Computed values

compound, case, method, remark, enthalpy relative to the separated reactants at 298 K [kJ mol⁻¹]
the product complex of the gas-phase abstraction Ti(CH3)Cl3 + SiCl3 → Ti(CH3)Cl2 + SiCl4, doublet, PW6B95-D3(BJ)//ωB97X-D3(BJ), not checked against measurements, -75.2